DFT results

| Crystal | Symmetry | System | Functional | Result |
|---|---|---|---|---|
| L11 PtCu | - | - | DFT (r2SCAN) | density of states N(E) averaged over approximately EF ± 0.2 eV 0.393 states/eV per atom; average electron speed at the Fermi level 7.969 10⁵ m/s |
| strontium aluminum gallium sulfide (SrAl2Ga2S7) | P-1 | - | SevenNet-l3i5 (machine-learned potential) | frequency of the highest optical mode at Γ in the computed cell 474.1 1/cm; ΔE_mix vs. C2/c SrGa4S7 and C2/c SrAl4S7 1.928 meV/atom |
| cerium cobalt germanide (CeCoGe3) | I4mm | +1% uniaxial strain along [100], other dimensions held | DFT (PBEsol) | density of states N(E) averaged over approximately EF ± 0.2 eV 1.316 states/eV per atom; ΔE vs. the undeformed cell 1.096 meV/atom; tension-positive uniaxial stress 1.952 GPa |
| Pb3CdTeS3 | Pmmm | - | DFT (r2SCAN) | volume per atom 27.4 Å³/atom |